[rVV10] ordered TaMoSe2.5Te1.5 (P3m1), I_Te center (site 1 of 3), 1 in 9 (remark: doubtful): net spin moment of the cell = 0.000 μB